DFT results

Formula, Space group, Case, Method, Remark, Harmonic wavenumber [cm-1]
α-quartz SiO2, "P3221, trigonal", "substitutional Al on the Si site next to substitutional Sn on the Si site, charge 0, C1 symmetry, local vibrational mode: the only one, mostly of atoms other than the defect's Al, in a phonon gap", PBEsol at r2SCAN's lattice, "its lab check passed, but had no case like this", 996